| compound | space group | theory | E_f [eV/atom] |
|---|---|---|---|
| K2TlBi | Fm-3m, cubic | r2SCAN+rVV10 | -0.33 |
| Li2YBiI6 | P2_1/m, monoclinic | r2SCAN+D4 | -1.22 |
| NaCu4Te3 | P-6m2 | r2SCAN meta-GGA | -0.27 |
| Ag2ScAlSe4 | I-4, tetragonal | r2SCAN+rVV10 | -0.90 |